amorphous Ge₂₁Ti₁₂.₃O₆₆.₇ by r2SCAN+rVV10 (remark: a learned potential made the glass) → density 3.786 g/cc, Young's modulus E 60.2 GPa, mean cationic coordination number ⟨CN⟩ 4.40, avg. bond length 1.796 angstrom, formation energy E_f -2.28 eV per atom
amorphous BC (atomic ratio B:C = 7:93, mass density 3.374 g cm⁻³) by r2SCAN+rVV10 (remark: a learned potential made the glass) → Young's modulus E 897 GPa, mean number of nearest neighbours 3.94, avg. bond length 1.532 angstrom, formation energy E_f 0.569 eV per atom, pressure 22 GPa
amorphous GeSbTeSe (atomic ratio Ge:Sb:Te:Se = 37:32:26:5) by r2SCAN+rVV10 (remark: a learned potential made the glass) → density 5.667 g/cc, Young's modulus E 33.5 GPa, mean number of nearest neighbours 3.14, avg. bond length 2.704 angstrom, formation energy E_f 0.0892 eV per atom
amorphous Hf₂₁.₉Ta₉.₈O₆₈.₃ by r2SCAN+rVV10 (remark: a learned potential made the glass) → density 9.126 g/cc, Young's modulus E 140 GPa, mean cationic coordination number ⟨CN⟩ 6.39, avg. bond length 2.073 angstrom, formation energy E_f -3.50 eV per atom
amorphous GeSbSeS (atomic ratio Ge:Sb:Se:S = 12:26:13:49) by r2SCAN (remark: a learned potential made the glass) → static dielectric constant 14.0
amorphous AgSiS (atomic ratio Ag:Si:S = 8:29:63) by r2SCAN with HSE06's shift (remark: a learned potential made the glass; this method failed a lab check: Tauc gap, between like materials) → calculated Tauc bandgap Eg 3.00 eV
amorphous SiBN:H (26 at.% Si, 35 at.% B, 14 at.% N and 25 at.% H, mass density 2.157 g cm⁻³) by r2SCAN with HSE06's shift (remark: a learned potential made the glass; this method failed a lab check: refractive index) → n at 633 nm 2.909
amorphous Hf₂₇.₃Ta₄La₁.₆O₆₇.₁ by r2SCAN (remark: a learned potential made the glass) → static dielectric constant 20.0
amorphous Si₂₁.₇B₁₆La₃.₃O₃₂.₅N₂₆.₆ by r2SCAN with HSE06's shift (remark: a learned potential made the glass) → n at 633 nm 1.748
amorphous Si₂₂.₁B₁₀.₁Mg₅.₂O₅₈.₉N₃.₈ by r2SCAN+rVV10 (remark: a learned potential made the glass) → avg. bond length 1.647 angstrom, formation energy E_f -2.71 eV per atom
amorphous Si0.54B0.31P0.15Ox by r2SCAN with HSE06's shift (remark: a learned potential made the glass) → calculated Tauc bandgap Eg 8.01 eV, n at 633 nm 1.475
amorphous Si56Y30Al14 oxynitride with 50% N by r2SCAN (remark: a learned potential made the glass) → static dielectric constant 11.6
amorphous Al₁₆Hf₁₂.₃W₅.₈O₆₅.₉ by r2SCAN (remark: a learned potential made the glass) → static dielectric constant 13.7
amorphous Ge25As9S52.8Te13.2 by r2SCAN+D3 (remark: a learned potential made the glass) → energy of formation -0.178 eV per atom
amorphous La₁₇.₆Ti₁₀.₉Nb₆.₇O₆₄.₉ by r2SCAN (remark: a learned potential made the glass) → static dielectric constant 23.6
amorphous Si₂₁.₃Al₁₄.₅O₆₄.₃ by r2SCAN (remark: a learned potential made the glass) → energy of formation -2.956 eV per atom
amorphous Al₁₅.₆Y₁₀Si₇.₁Sc₅.₈O₆₁.₄ by r2SCAN (remark: a learned potential made the glass) → energy of formation -3.35 eV per atom
amorphous Sb41Se50Te9 by r2SCAN (remark: a learned potential made the glass) → static dielectric constant 29.2
amorphous Si₄₁.₇O₈.₂N₅₀.₁ by r2SCAN with HSE06's shift (remark: a learned potential made the glass) → calculated Tauc bandgap Eg 4.68 eV, n at 633 nm 1.991
amorphous Zr50Pb30Ti20 oxide by r2SCAN (remark: a learned potential made the glass) → static dielectric constant 22.7
amorphous Si₃₀.₄B₄.₄Al₂.₂O₄₇.₂N₁₅.₇ by r2SCAN with HSE06's shift (remark: a learned potential made the glass) → calculated Tauc bandgap Eg 5.70 eV, n at 633 nm 1.618
amorphous SiB₀.₄₁₇C₂.₁₆₇N₀.₅₈₃ (mass density 2.998 g cm⁻³) by r2SCAN with HSE06's shift (remark: a learned potential made the glass; this method failed a lab check: refractive index) → n at 633 nm 2.969
amorphous AgGeSeS (atomic ratio Ag:Ge:Se:S = 10:17:45:28) by r2SCAN+rVV10 (remark: a learned potential made the glass) → density 4.215 g/cc, Young's modulus E 18.9 GPa, mean number of nearest neighbours 2.83, avg. bond length 2.408 angstrom, formation energy E_f -0.0809 eV per atom
amorphous SiSeS (atomic ratio Si:Se:S = 18:14.8:67.2) by a learned potential → density 2.079 g/cc, atomic number density 32.72 atoms/nm³, mean number of nearest neighbours per atom 2.371
amorphous Si66Al24Ca10 oxide by r2SCAN with HSE06's shift (remark: a learned potential made the glass) → calculated Tauc bandgap Eg 6.73 eV, n at 633 nm 1.532
amorphous Ti85Si10Te5 oxide by r2SCAN with HSE06's shift (remark: a learned potential made the glass) → calculated Tauc bandgap Eg 4.06 eV, n at 633 nm 2.309
CaTiB glass (atomic ratio Ca:Ti:B = 70:25:5) by r2SCAN (remark: a learned potential made the glass) → density 1.922 g/cc, mean number of nearest neighbours 12.0, avg. bond length 3.610 angstrom, formation energy E_f 0.170 eV per atom
amorphous GeTeSe (atomic ratio Ge:Te:Se = 32:43:25) by r2SCAN with HSE06's shift (remark: a learned potential made the glass; this method failed a lab check: Tauc gap, between like materials) → calculated Tauc bandgap Eg 0.746 eV
amorphous GaGeSbTe (atomic ratio Ga:Ge:Sb:Te = 20:30:12:38) by r2SCAN+rVV10 (remark: a learned potential made the glass) → density 5.479 g/cc, Young's modulus E 38.6 GPa, mean number of nearest neighbours 3.35, avg. bond length 2.652 angstrom, formation energy E_f -0.0491 eV per atom
amorphous GePTeSe (atomic ratio Ge:P:Te:Se = 5:15:45:35) by r2SCAN with HSE06's shift (remark: a learned potential made the glass; this method failed a lab check: Tauc gap, between like materials) → calculated Tauc bandgap Eg 0.835 eV
amorphous GeSiTe (atomic ratio Ge:Si:Te = 18:6:76) by a learned potential → density 5.188 g/cc, atomic number density 27.96 atoms/nm³, mean number of nearest neighbours per atom 2.624
amorphous AsSbTe (atomic ratio As:Sb:Te = 15:35:50) by r2SCAN with HSE06's shift (remark: a learned potential made the glass; this method failed a lab check: Tauc gap, between like materials) → calculated Tauc bandgap Eg 0.581 eV